Simulation summary

diamond cubic Si, Au(Si)–Te(Si), charge 0, spin 1/2, about Cs symmetry, nucleus: Si with 4 Si at 2.34 to 2.36 Å, 5.77 Å from the atom with the most spin, mean of 2 alike / HSE / site spin magnetisation (Voronoi-cell integration): 0.015 electrons / integrated s spin density inside the atomic PAW sphere: 0.001 electrons / p-orbital spin population in the atom's PAW sphere: 0.006 electrons
β-Ga2O3, Ti(Ga)–H(i), charge +1, spin 1/2, on the Ga site with 6 O at a mean 2.00 Å, about C1 symmetry, nucleus: Ti with 6 O at 1.95 to 2.21 Å, part of the defect and with the most spin / DD-PBE0 on HSE06 geometries / site spin magnetisation (Voronoi-cell integration): 0.910 electrons
zincblende Si0.5Ge0.5 [F-43m], Ag(Si), an ordered alloy, charge 0, spin 1/2, about Cs symmetry, nucleus: Si with 4 Ge at 2.38 to 2.40 Å, 4.67 Å from the atom with the most spin, mean of 2 alike / HSE (remark: not the lowest state that a search found; not HSE06's ground state; may be spin-contaminated; sensitive to the k-mesh) / site spin magnetisation (Voronoi-cell integration): 0.035 electrons / integrated s spin density inside the atomic PAW sphere: 0.001 electrons / p-orbital spin population in the atom's PAW sphere: 0.011 electrons / atomic d spin population ρd (PAW sphere): 0.002 electrons
4H-SiC, Ga(Si)–H(i), 4H polytype, charge -1, spin 1/2, on the quasi-cubic site of Si, about Cs symmetry, nucleus: Si with 4 C at 1.85 to 1.90 Å, 3.9 Å from the atom with the most spin, mean of 2 alike / PBEsol on HSE06 geometries (remark: this charge is never the stable one) / site spin magnetisation (Voronoi-cell integration): 0.019 electrons